With r2SCAN, we obtain for Ta4Os2NiPdSn4 (I-4) a ΔE_f of -0.3 eV/atom. With mBEEF, we obtain for SrLa3Mg4 (P4/mmm) a ΔE_f of -0.1 eV/atom. Calculations on the rubidium potassium mercury antimonide RbKHgSb (P-6m2) with LDA (remark: doubtful: it includes the strain energy of another functional's geometry) yield a ΔE_f of -0.3 eV/atom. Calculations on RuNiPt6 (I4/mmm) with rSCAN (remark: doubtful: it includes the strain energy of another functional's geometry) yield a ΔE_f of 0.0 eV/atom.